Simulation summary

| Compound | Space group | System | Functional | Smallest distance between the centers of two waveguides for 1550 nm light [nm] |
|---|---|---|---|---|
| Ga2SiTe | I-42d | - | MPB, on r2SCAN with the gap of HSE06 | 992 |
| CuAlGeTe4 | I-4 | - | MPB, on r2SCAN with the gap of HSE06 | 1065 |
| Sr4(CN2)N2 | Pnma | - | MPB, on r2SCAN with the gap of HSE06 | 1955 |
| Zn3Al2S6 | R3 | - | MPB, on r2SCAN with the gap of HSE06 | 2000 |
| CaSb2Te4 | R-3m | gap: HSE06, wavelength: 1550, height: 155 | MPB, on r2SCAN+rVV10 with the gap of HSE06 | 785 |
| YAlSe3 | Pm | - | MPB, on r2SCAN with the gap of HSE06 | 1714 |
| HgZnS2 | R3m | - | MPB, on r2SCAN with the gap of HSE06 | 1503 |
| InGaN2 | Pmc2_1 | - | MPB, on r2SCAN with the gap of HSE06 | 1681 |
| zinc-blende germanium carbide | F-43m | - | MPB, on r2SCAN with the gap of HSE06 | 1501 |
| zinc-blende ZnTe | - | - | MPB, on r2SCAN with the gap of HSE06 | 1396 |
| ZnBeS2 | R3m | - | MPB, on r2SCAN with the gap of HSE06 | 1923 |
| ScInTe3 | Cmc2_1 | - | MPB, on r2SCAN with the gap of HSE06 | 1130 |
| CaMg2As2 | P-3m1 | - | MPB, on r2SCAN+rVV10 with the gap of HSE06 | 1311 |
| Sr2BiTaO6 | C2/m | gap: HSE06, wavelength: 1550, height: 310 | MPB, on r2SCAN with the gap of HSE06 | 2067 |
| orthorhombic bismuth tantalate | - | gap: HSE06, wavelength: 1550, height: 310 | MPB, on r2SCAN with the gap of HSE06 | 1972 |
| beta-Li3PO4 | Pmn21 | - | MPB, on r2SCAN with the gap of HSE06 | 6367 |